HSE06 gives Mg on Hf's site next to interstitial H in HfZrO4 (Pc) (net spin 1 μB at charge +2 and 0 μB at charge +1, in a metastable form at charge +1) (remark: the host itself traps this carrier about as well) a transition level above valence band (+2/+1) of 0.56 eV and a transition level below conduction band (+2/+1) of 5.06 eV.